Calculated properties

Y3GaAlSb5 [R3m] by DFT-PBEsol -> E_f -0.3 eV atom⁻¹
Sr3GeO5 [P-43m] by DFT-PBEsol -> E_f -2.6 eV atom⁻¹